{"compound": "Ge2BiSbSe5", "space_group": "R3m, no. 160", "method": "LDA", "calculated band gap Eg [eV]": 0.0}